DFT results

r²SCAN run on Pt3CuGa (space group C2/c) (remark: metallic, and in good metals electrons carry most of the heat) finished: K/G = 4.74, P-wave velocity VP = 4.07 km/s, transverse wave speed cT = 1.65 km/s, average speed of sound = 1.87 km/s, Debye temperature (ΘD) = 230 K, minimum phonon thermal conductivity = 0.70 W/(m·K)